Simulation summary

As$_{2}$EuPt (Cmcm, No. 63) | PET-OMat-S (machine-learned potential) | shear modulus (Hill average): 26.78 GPa | Young's modulus (Hill average): 72.43 GPa | Poisson's ratio (Hill average): 0.352 | longitudinal speed of sound in a polycrystal: 3.521 km/s | transverse speed of sound in a polycrystal: 1.681 km/s | elastic Debye temperature: 201.6 K